Q: What does Boltzmann equation in r²SCAN give for MgP2 (Pna21)?
A: The coherence fraction κ<sub>C</sub>/(κ<sub>P</sub> + κ<sub>C</sub>) at 300 K from r2SCAN BTE calculations is 0.98 %, the highest-to-lowest directional ratio of lattice thermal conductivity κ<sub>l</sub> at 300 K obtained by solving the BTE with r2SCAN force constants is 1.38, the 300 K lattice thermal conductivity (LTC) in the lowest-κ direction from r2SCAN Boltzmann transport calculations is 10.82 W m-1 K-1, the average phonon linewidth-to-frequency ratio at 300 K from the Boltzmann transport equation with r2SCAN is 0.93 % and the average lattice thermal conductivity at 300 K (r2SCAN) is 12.57 W m-1 K-1.

Task: estimate the HSE06 result for tetragonal ordered Mg<sub>0.2</sub>Cd<sub>0.8</sub>O (I-4).
Answer: calculated band gap 1.63 eV

Q: What does r²SCAN+U give for Ba2NiTeO6 (Fm-3m)?
A: The calculated min. direct gap is 2.27 eV.

Q: What does r²SCAN give for tetragonal Hg<sub>6</sub>Tl (P4/mmm)?
A: The crystal density is 11.66 g/cm^3, the signed distance to the hull of all other phases (positive above) is 30 meV per atom, the cohesive energy per atom is 0.68 eV/atom and the DOS(E<sub>F</sub>) is 0.24 per eV per atom.

Task: estimate the r²SCAN+U result for monoclinic Mn<sub>2</sub>Na<sub>3</sub>O<sub>6</sub>Sb (C2/m).
Answer: crystal density 4.69 g/cm^3 and signed distance to the hull of all other phases (positive above) -32 meV per atom

Q: What does TASK give for orthorhombic CuNa<sub>3</sub>O<sub>2</sub> (Ibam)?
A: The calculated difference between the minimum direct gap and the fundamental gap with the TASK functional is 0.08 eV.

Q: What does r²SCAN+rVV10 give for the tetragonal In<sub>2</sub>SSe<sub>2</sub> (101) surface (I4<sub>1</sub>md)?
A: The surface energy is 0.50 J/m^2.

Q: What does r²SCAN give for Sc6GeS5 (C2/m)?
A: The crystal density is 3.81 g/cm^3, the signed distance to the hull of all other phases (positive above) is 7 meV per atom, the cohesive energy per atom is 5.51 eV/atom and the DOS(E<sub>F</sub>) is 0.43 per eV per atom.